## CsHSe (space group I4mm, no. 107)
rev-vdW-DF2 results
lowest Γ-point phonon frequency excluding acoustic modes (imaginary reported as negative): -39.62 cm⁻¹

## cubic Cs2NaAlF6 (space group Fm-3m, no. 225), +2% biaxial strain parallel to (001), zero out-of-plane strain
DFT-LDA results
energy relative to the unstrained structure: 4.001 meV per atom
average in-plane stress (σxx + σyy)/2 (tensile > 0): 2.023 GPa

## HfIr2Ga (space group I4/mmm, no. 139)
r²SCAN results
formation energy per atom: -0.88 eV per atom

## ZrWN (space group P31m)
MACE-MPA-0 (machine-learned potential) results
lowest Γ-point phonon frequency excluding acoustic modes (imaginary reported as negative): 15.82 cm⁻¹

## ScPt2Ni (space group Cmmm, no. 65)
GGA-PBEsol results
atomic volume: 14.4 Å³/atom

## L12 AlCu3
AM05+SOC results
N(E) within ~0.2 eV of EF: 0.299 states/eV per atom

## Al5N2As3 (space group Imm2, no. 44)
mBEEF results
formation energy per atom: -0.77 eV per atom

## TaTe2 (space group R3m, no. 160)
r²SCAN+rVV10 results
lattice parameter a: 3.686 Å
unit cell dimension c: 20.89 Å
calculated density: 8.841 g cm⁻³
average distance from each atom to its closest neighbor: 2.793 Å
experiment: TaTe2 (C2/m): density = 9.4 g/cm³

## Mg2Cd2Se3S (space group Pmm2, no. 25)
r²SCAN results
average high-frequency dielectric constant: 7.152
mean long-wavelength refractive index: 2.674

## Zn4S3Se (space group Pmn21, no. 31)
GGA-PBEsol results
computed Eg (direct): 1.907 eV

## Ta3Mo (space group Cmmm, no. 65)
GGA-PBEsol results
atomic volume: 17.0 Å³/atom

## Li2CdSiSe3Te (space group Cm, no. 8)
WC results
atomic volume: 25.2 Å³/atom